MgI2·H2O [Pnma]; r2SCAN+rVV10; mean atomic volume 21 A^3/atom
Y6C2PS3 [C2/m]; r2SCAN meta-GGA; ε2 at 3 eV excluding the intraband (Drude) term 5.2; ε2 at 5 eV excluding the intraband (Drude) term 6.6
RuP3O9 [P2_1/c]; r2SCAN meta-GGA; mean atoms-in-molecules (AIM) basin volume for Ru 12.0 Å³; mean atoms-in-molecules (AIM) basin volume for P 2.9 Å³; mean atoms-in-molecules (AIM) basin volume for O 16.2 Å³
La2Ni2Al [C2/c]; r2SCAN meta-GGA; CIELAB lightness L* 80; a* value 0.00; color parameter b* -1; colour coordinate C* (CIELAB) 1